{"compound": "stibnite Sb₂S₃", "space_group": "Pnma", "system": "Bi incorporated on the S sublattice (Bi_S), at the 4c position, 3 × Sb at ⟨d⟩ = 2.75 Å", "method": "HSE06 hybrid DFT", "nearest-neighbour distance dNN of Bi (neighbour: S), charge +7 [Å]": 2.49, "off-center displacement of Bi (charge state +7) [Å]": 0.60, "nearest-neighbour distance dNN of Bi (neighbour: S), charge +5 [Å]": 2.53, "off-center displacement of Bi (charge state +5) [Å]": 1.67, "nearest-neighbour distance dNN of Bi (neighbour: S), charge +3 [Å]": 2.56, "off-center displacement of Bi (charge state +3) [Å]": 1.75}